compound & space group & system & functional & result \\
\hline
Sc2S & P63mc & - & rMS-RPBEl & E_form -1.19 eV per atom \\
Cd4SSeTe2 & R3m & -0.5% biaxial strain in the (0001) plane & r2SCAN & lowest ω_opt(Γ) (< 0 if imaginary) 23.52 cm^-1 \\
tetragonal Ir3Zn & P4/mmm, tetragonal & - & MACE-MPA-0 (machine-learned potential) & E_form -0.05 eV per atom \\
Sc2O2S & P-3m1 & - & MACE-MPA-0 (machine-learned potential) & bulk modulus 129 GPa \\